DFT results

formula	symmetry	theory	remark	energy of mixing from InSb and GaSb in the F-43m structure [meV/atom]
CuAu-ordered In0.5Ga0.5Sb	-	SCAN	doubtful: it includes the strain energy of another functional's geometry	16.04
In3GaSb4	P-43m	LDA	-	10.35